Simulation summary

[DFT (r2SCAN)] magnesium palladium oxide MgPd3O6 [No. 65]: constant-volume specific heat capacity at 298 K = 0.412 kJ/(kg K)